Calculated properties

crystal	case	functional	remark	¹⁷O quadrupole coupling constant (C_Q) [MHz]
amorphous In-Ga-Zn-O (In:Ga:Zn = 2:3:1)	O atom (bonded to 1 In and 2 Ga; to 2 In and 1 Ga without the defect; 3.29 Å from the defect) at an O vacancy holding two H (charge +2; as one H on metal and a hydroxyl; the missing O was bonded to 2 In and 2 Ga; nearest metals Ga at 1.9 Å, Ga at 2.4 Å, In at 2.5 Å, In at 3.0 Å and In at 3.4 Å)	HSE06 on r²SCAN geometries	such values missed their lab check; a learned potential made the glass	4.87
amorphous In-Ga-Zn-O (In:Ga:Zn = 3:1:1)	O atom (bonded to 2 In and 1 Zn; to 3 In and 1 Zn without the defect; 3.45 Å from the defect) at interstitial H (charge -1; as a hydroxyl; nearest metals In at 2.6 Å, Zn at 2.8 Å, In at 2.8 Å, In at 2.9 Å and In at 3.0 Å)	LAK on r²SCAN geometries	such values missed their lab check; a learned potential made the glass; it may ionize in a larger cell; metals trap two of the electrons, and in HSE06 such forms are almost never as stable as charge +1; includes a lasting rearrangement of the glass	1.96
amorphous In-Ga-Zn-O (In:Ga:Zn = 1:4:1)	O atom (bonded to 1 In, 1 Ga and 1 Zn; 2.98 Å from the defect) at an O vacancy holding one H (charge -1; as H on metal; the missing O was bonded to 1 In, 1 Ga and 1 Zn; nearest metals Ga at 1.5 Å, In at 1.8 Å, Zn at 2.3 Å, In at 3.4 Å and Ga at 3.6 Å)	LAK on r²SCAN geometries	such values missed their lab check; a learned potential made the glass; metals trap two of the electrons, and in HSE06 such forms are almost never as stable as charge +1	4.43